r2SCAN+rVV10 predicts that GeTi2 (No. 189) has a bulk modulus B_0 of 144 GPa.
r2SCAN meta-GGA gives AsBi3Se3 (No. 160) a bulk modulus B_0 of 30 GPa.
r2SCAN+rVV10 gives alpha-ZrSi (Pnma) a bulk modulus B_0 of 151 GPa.
r2SCAN+rVV10 gives copper dithiocyanate (No. 2) a bulk modulus B_0 of 23 GPa.